Computed values

| formula | symmetry | theory | remark | ΔH_mix relative to Al2TiO5 (Cmcm) and Ga2TiO5 (Cmcm) [meV/atom] |
|---|---|---|---|---|
| AlGaTiO5 | Cmc21 | HSE06 | doubtful: it includes the strain energy of another functional's geometry | 4.468 |